First-principles data

| compound | symmetry | method | remark | Pugh's ratio B/G | longitudinal elastic wave velocity (v_l) [km s⁻¹] | speed of sound (transverse waves) [km s⁻¹] | average acoustic velocity [km s⁻¹] | Debye temp. [K] | minimum phonon thermal conductivity [W/m·K] |
|---|---|---|---|---|---|---|---|---|---|
| ZrPdSi | Pnma | DFT-r2SCAN | metallic, and in good metals electrons carry most of the heat | 1.76 | 6.30 | 3.59 | 3.99 | 467 | 1.2 |
| Zr5AlPb3 | P6_3/mcm | DFT-r2SCAN | metallic, and in good metals electrons carry most of the heat | 1.59 | 4.61 | 2.69 | 2.99 | 316 | 0.70 |
| LaCu2Al10 | Fmmm | DFT-r2SCAN | metallic, and in good metals electrons carry most of the heat | 2.05 | 5.99 | 3.26 | 3.63 | 423 | 1.1 |
| FeSn3(PO4)6 | R3 | r²SCAN+U | - | 1.42 | 5.38 | 3.24 | 3.59 | 444 | 1.1 |
| Rb2Pd(NO2)2Cl2 | Cmce | DFT-r2SCAN | - | 1.93 | 2.90 | 1.61 | 1.79 | 195 | 0.46 |
| Ag2BeSnTe4 | I-42m | r²SCAN+rVV10 | - | 2.99 | 3.43 | 1.65 | 1.85 | 178 | 0.39 |
| Zr2Rh3Au | P-3m1 | DFT-r2SCAN | metallic, and in good metals electrons carry most of the heat | 3.92 | 4.76 | 2.07 | 2.34 | 273 | 0.76 |
| Sr2MgIr4Ga3 | P-4m2 | DFT-r2SCAN | metallic, and in good metals electrons carry most of the heat | 2.72 | 4.10 | 2.04 | 2.29 | 254 | 0.63 |
| Nb4W4Mo3 | C2/m | DFT-r2SCAN | metallic, and in good metals electrons carry most of the heat | 2.49 | 5.50 | 2.82 | 3.15 | 369 | 0.96 |
| AgRu(SO4)2 | C2/m | DFT-r2SCAN | - | 1.96 | 4.52 | 2.49 | 2.78 | 354 | 0.97 |
| Sr2ScAsO6 | Fm-3m | DFT-r2SCAN | - | 1.52 | 7.70 | 4.56 | 5.05 | 658 | 1.8 |
| Y3MnAlS7 | P6_3 | DFT-r2SCAN | - | 1.66 | 5.46 | 3.16 | 3.50 | 379 | 0.87 |